Calculated properties

According to r2SCAN+rVV10, polar Pca2₁ Hf<sub>0.5</sub>Zr<sub>0.5</sub>O<sub>2</sub> with cation-site fractions of 6.25% Al and 6.25% Ta (epitaxially strained to the (001) plane of the polar phase at +2% biaxial strain, in its own lowest-energy orientation, single Hf<sub>14</sub>Zr<sub>14</sub>Al<sub>2</sub>Ta<sub>2</sub>O<sub>64</sub> SQS) has an effective number of nearest neighbors of Ta of 6.1, a mean bond distance of Ta to its bonded neighbours of 2.022 Å, an effective number of nearest neighbors of O of 3.2 and a mean bond distance of O to its bonded neighbours of 2.111 Å.